amorphous HfO2 with 6.7 OH per nm², Cl atom (bonded to Zr; accepting 2 H bonds from O) of intact adsorbed ZrCl4, coverage 0.84 per nm² | r2SCAN on r2SCAN+rVV10 geometries (remark: one small patch, and a learned potential made the glass; a bond of the surface opens) | Cl Bader charge (ground state): -0.68 e | net Bader charge of the core-ionized chlorine atom, core-hole charge included: 0.04 e | core-hole-induced increase in the adsorbate's Bader electron count (overestimates CT): 0.20
pristine aluminum (111) substrate, Cl atom (in Cl3Mo; bonded to Mo, and to Al of the surface; one of 3 alike) of the adsorbed product of the step MoCl4* → MoCl3* + Cl* (earlier: MoCl5 dissociates at its bond to Cl), adsorbed at an areal density of 0.91/nm² | r2SCAN on r2SCAN+rVV10 geometries (remark: the product may have lower forms) | Cl Bader charge (ground state): -0.76 e | net Bader charge of the core-ionized chlorine atom, core-hole charge included: -0.10 e | core-hole-induced increase in the adsorbate's Bader electron count (overestimates CT): 0.68 | CLS_max − CLS_min for Cl 2p3/2 over like atoms (initial state): 0.15 eV
non-crystalline Al2O3 carrying 7.2 OH per nm² of surface, Cl atom (bonded to 3 F) of intact adsorbed ClF3, adsorbed at an areal density of 0.90/nm² | r2SCAN on r2SCAN+rVV10 geometries (remark: one small patch, and a learned potential made the glass; the surface is metastable, as it has a lower form; at best metastable, as a reacted form is lower) | Cl Bader charge (ground state): 1.20 e
uncovered (111) face of CoSi2 with a terminal silicon–cobalt–silicon trilayer, Cl atom (bonded to Si and Co of the surface) of reacted HfCl4 (split into Cl3Hf (on Co and Si) and Cl (on Co and Si)), adsorbed at an areal density of 0.91/nm² | r2SCAN on r2SCAN+rVV10 geometries (remark: other products may be lower) | Cl Bader charge (ground state): -0.66 e | net Bader charge of the core-ionized chlorine atom, core-hole charge included: -0.08 e | core-hole-induced increase in the adsorbate's Bader electron count (overestimates CT): 0.49
bare Ru(0001), Cl atom (bonded to Si, and to Ru of the surface) of intact adsorbed SiCl2, coverage 0.99 per nm² | r2SCAN on r2SCAN+rVV10 geometries (remark: at best metastable, as a reacted form is lower) | Cl Bader charge (ground state): -0.66 e | net Bader charge of the core-ionized chlorine atom, core-hole charge included: -0.08 e | core-hole-induced increase in the adsorbate's Bader electron count (overestimates CT): 0.72
silicon (111) surface with one OH bonded to every outermost atom, Cl atom (in ClMoO2; bonded to Mo) of the adsorbed product of the step O-H* + MoO2Cl2 → O-MoO2Cl* + HCl, adsorbed at an areal density of 0.87/nm² | r2SCAN on r2SCAN+rVV10 geometries (remark: an idealized termination; the product may have lower forms; less sure, as electrons probably drifted into a level that the hole pulls down) | net Bader charge of the core-ionized chlorine atom, core-hole charge included: 0.13 e | core-hole-induced increase in the adsorbate's Bader electron count (overestimates CT): 0.45
cubic PtAl2 [Fm-3m, #225], chlorine interstitial, ground-state configuration, 3 Pt and 4 Al around Cl, matrix Al forced out of lattice positions | DFT (r2SCAN) | net Bader charge of chlorine: -0.70 e | Cl Bader volume: 19.2 Å³
OH-terminated anatase TiO2(001) (4.7 terminal OH nm⁻²), Cl atom (in Cl3Hf; bonded to Hf; Cl-Hf 2.35 Å; one of 2 alike) of the adsorbed product of the step O-H* + HfCl4 → O-HfCl3* + HCl, adsorbed at an areal density of 0.78/nm² | r2SCAN on r2SCAN+rVV10 geometries (remark: the real surface's full reconstruction is left out; the product may have lower forms) | Cl Bader charge (ground state): -0.62 e | net Bader charge of the core-ionized chlorine atom, core-hole charge included: 0.09 e | core-hole-induced increase in the adsorbate's Bader electron count (overestimates CT): 0.17 | CLS_max − CLS_min for Cl 2p3/2 over like atoms (initial state): 0.12 eV
bare Ir(111), Cl atom (in Cl2Ti; bonded to Ti, and to Ir of the surface) of the adsorbed product of the step TiCl3* → TiCl2* + Cl* (earlier: TiCl4 dissociates at its bond to Cl), coverage 0.98 per nm² | r2SCAN on r2SCAN+rVV10 geometries (remark: the product may have lower forms) | Cl Bader charge (ground state): -0.53 e | net Bader charge of the core-ionized chlorine atom, core-hole charge included: -0.01 e | core-hole-induced increase in the adsorbate's Bader electron count (overestimates CT): 0.68
AlN(0001), with three F for every four top Al atoms, Cl atom (bonded to Al of the surface) of reacted AlMe2Cl (split into C2H6Al (on Al and F) and Cl (on Al)), coverage 1.00 per nm² | r2SCAN on r2SCAN+rVV10 geometries (remark: the slab has an unscreened polarization field; other products may be lower) | Cl Bader charge (ground state): -0.79 e | net Bader charge of the core-ionized chlorine atom, core-hole charge included: 0.01 e | core-hole-induced increase in the adsorbate's Bader electron count (overestimates CT): 0.17
NH2- and NH-covered beta-phase Si3N4(0001) (6.0 and 6.0 per nm², respectively), Cl atom (bonded to Nb; accepting 2 H bonds from N; one of 5 alike) of intact adsorbed NbCl5, adsorbed at an areal density of 0.67/nm² | r2SCAN on r2SCAN+rVV10 geometries | Cl Bader charge (ground state): -0.54 e | CLS_max − CLS_min for Cl 2p3/2 over like atoms (initial state): 0.21 eV
silanol-terminated SiO2 (α-cristobalite, (101) face) with 4.9 single ≡Si–OH sites per nm², Cl atom (in Cl2H2NZr; bonded to Zr; one of 2 alike) of the adsorbed product of the step O-ZrCl3* + NH3 → O-ZrCl2(NH2)* + HCl (earlier: ZrCl4 binds at O-H and loses Cl as HCl), adsorbed at an areal density of 0.61/nm² | r2SCAN on r2SCAN+rVV10 geometries (remark: the product may have lower forms) | Cl Bader charge (ground state): -0.61 e | net Bader charge of the core-ionized chlorine atom, core-hole charge included: 0.10 e | core-hole-induced increase in the adsorbate's Bader electron count (overestimates CT): 0.16 | CLS_max − CLS_min for Cl 2p3/2 over like atoms (initial state): 0.14 eV
pristine copper (111) substrate, Cl atom (bonded to Hf) of intact adsorbed HfCl4, adsorbed at an areal density of 1.14/nm² | r2SCAN on r2SCAN+rVV10 geometries | Cl Bader charge (ground state): -0.61 e | net Bader charge of the core-ionized chlorine atom, core-hole charge included: 0.03 e | core-hole-induced increase in the adsorbate's Bader electron count (overestimates CT): 0.67
bare TiN(100), Cl atom (bonded to Ti of the surface; one of 2 alike) of reacted Cl2 (split into 2 × Cl (on Ti)), coverage 0.86 per nm² | r2SCAN on r2SCAN+rVV10 geometries (remark: other products may be lower) | Cl Bader charge (ground state): -0.67 e | net Bader charge of the core-ionized chlorine atom, core-hole charge included: 0.00 e | core-hole-induced increase in the adsorbate's Bader electron count (overestimates CT): 0.39
pristine molybdenum (110) substrate, Cl atom (bonded to 3 Mo of the surface; one of 2 alike) of reacted BCl3 (split into BCl (on Mo) and 2 × Cl (on Mo)), adsorbed at an areal density of 0.89/nm² | r2SCAN on r2SCAN+rVV10 geometries (remark: other products may be lower) | Cl Bader charge (ground state): -0.62 e | net Bader charge of the core-ionized chlorine atom, core-hole charge included: -0.10 e | core-hole-induced increase in the adsorbate's Bader electron count (overestimates CT): 0.55 | CLS_max − CLS_min for Cl 2p3/2 over like atoms (initial state): 0.08 eV
clean (110)-oriented RuAl surface, Cl atom (bonded to W, and to Ru of the surface; Cl-W 2.42 Å, Cl-surface Ru 2.44 Å) of intact adsorbed WOCl4, adsorbed at an areal density of 1.00/nm² | r2SCAN on r2SCAN+rVV10 geometries (remark: at best metastable, as a reacted form is lower) | Cl Bader charge (ground state): -0.53 e | net Bader charge of the core-ionized chlorine atom, core-hole charge included: -0.03 e | core-hole-induced increase in the adsorbate's Bader electron count (overestimates CT): 0.69